DFT-r2SCAN gives CoAl5 [I4/mcm] a spin polarization of the current (negative for minority spin) of 0.00 %, a ħω_p (minimum over directions) of 2.14 eV, a maximum directional plasma frequency ωp,max of 2.86 eV, a ρλ product of 30.1 10⁻¹⁶ Ω m², a best-axis ρλ product of 25.8 10⁻¹⁶ Ω m² and a resistivity times electron mean free path along the axis where the product is largest of 45.2 10⁻¹⁶ Ω m². HSE06+D3 predicts that MgHfO3 [R-3] has a formation energy per atom of -3.31 eV atom⁻¹. DFT-r2SCAN predicts that Ag8Ru8O27 [C222] has a highest magnetic moment on any atom of 1.14 Bohr magnetons, a saturation magnetization of 0.00 T, an abs(P(EF)) of 0.00 % and an energy of the lowest non-ferromagnetic order relative to the ferromagnetic state of -25 meV per magnetic atom. DFT-r2SCAN predicts that the (100) ScSb5O14 surface [P-1] (on: cation) (remark: with the H2O split) has an energy of adsorption of H2O at a metal or metalloid ion site of -1.44 eV and an E_ads(H2O) − E_ads(NH3) on a metal or metalloid ion of 0.15 eV. DFT-r2SCAN gives LiCdInI3Br [Pnma] a magnetic moment per atom of 0.00 μB per atom. DFT-r2SCAN predicts that Mo3Ru2Ir2Zn3 [C2/m] has a crystallographic density Dx of 12.43 g cm⁻³, an E_coh of 4.97 eV atom⁻¹ and a density of states at the Fermi level of 0.584 per eV per atom. DFT-r2SCAN gives the (110) ZnBeSi2N4 surface [Pc] (remark: may be polar) a γ_surf of 2.18 J/m². DFT-r2SCAN predicts that BeGeN2 [P-4m2] has an atomic volume of 9.2 Å³ per atom. DFT-r2SCAN gives the (101) Nb2VTe4 surface [C2/m] a γ_surf of 0.23 J/m². DFT-r2SCAN predicts that L12 Cu3Al [Pm-3m] has a magnetic moment per atom of 0.00 μB per atom. DFT-HSE06 predicts that NiNbO4 [P-1] has a theoretical minimum direct band gap of 2.13 eV. r2SCAN+rVV10 gives Si5C5H2 [Cmc21] a crystallographic density Dx of 2.81 g cm⁻³, a decomposition energy ΔEd (compound minus competing phases) of 23 meV atom⁻¹ and an E_coh of 5.88 eV atom⁻¹. r2SCAN+rVV10 gives the (001) TbBiTe surface [P4/nmm] a γ_surf of 0.61 J/m². DFT-r2SCAN predicts that Cs2ZnHfS4 [Fddd] has an atomic volume of 32.9 Å³ per atom. DFT-r2SCAN predicts that Zn24Be3S26 [Cm] has an atomic volume of 19.4 Å³ per atom. RPBE predicts that the (111) TiGa3 surface [Pm-3m] has a ΔE_O (RPBE) of -0.06 eV, an energy of adsorption of H2O (GGA-RPBE) of -0.26 eV and a DFT-RPBE adsorption energy of atomic oxygen minus that of H2O of 0.20 eV.